{"formula": "a 2-atom Mn cluster on hydroxylated monoclinic HfO2(-111), with 2.3 terminal OH and 2.3 bridging OH per nm²", "case": "lowest flat-lying form", "xc": "r2SCAN+rVV10", "remark": "may include a change of the surface itself", "shortest Mn-Mn distance within the cluster [Å]": 2.63, "shortest distance to a surface O atom [Å]": 2.08, "net Bader charge on the cluster [e]": 0.81, "net Hirshfeld spin moment on the cluster [μB]": 0.1, "adhesion energy against the free cluster frozen in this shape (positive if bound) [eV]": 3.14}
{"formula": "cluster of 6 Mn atoms on a single layer of 1T-PtSe₂", "case": "minimum-energy surface-parallel geometry", "xc": "r2SCAN+rVV10", "remark": "its magnetic state differs between methods; the flat form isn't level", "shortest Mn-Mn distance within the cluster [Å]": 2.59, "shortest distance to a surface Se atom [Å]": 2.47, "net Bader charge on the cluster [e]": 3.04, "net Hirshfeld spin moment on the cluster [μB]": 8.4, "adhesion energy against the free cluster frozen in this shape (positive if bound) [eV]": 6.66}
{"formula": "4-atom Mn nucleus on a Mo(110) substrate", "case": "minimum-energy surface-parallel geometry", "xc": "r2SCAN+rVV10", "shortest Mn-Mn distance within the cluster [Å]": 2.79, "shortest distance to a surface Mo atom [Å]": 2.56, "net Bader charge on the cluster [e]": 0.62, "net Hirshfeld spin moment on the cluster [μB]": 0.0, "adhesion energy against the free cluster frozen in this shape (positive if bound) [eV]": 11.02}
{"formula": "5-atom Mn nucleus on an Al(111) substrate", "case": "lowest-energy non-flat-lying structure", "xc": "r2SCAN+rVV10", "shortest Mn-Mn distance within the cluster [Å]": 2.51, "shortest distance to a surface Al atom [Å]": 2.50, "net Hirshfeld spin moment on the cluster [μB]": 2.8, "adhesion energy against the free cluster frozen in this shape (positive if bound) [eV]": 7.34}
{"formula": "a 4-atom Mn cluster on bare C54-TiSi2(001)", "case": "lowest flat-lying form", "xc": "r2SCAN+rVV10", "remark": "its magnetic state differs between methods; the thin slab distorts; the surface is metastable, as it has a lower form", "shortest Mn-Mn distance within the cluster [Å]": 2.68, "shortest distance to a surface Si atom [Å]": 2.40, "net Bader charge on the cluster [e]": 0.44, "net Hirshfeld spin moment on the cluster [μB]": 16.1, "adhesion energy against the free cluster frozen in this shape (positive if bound) [eV]": 8.67}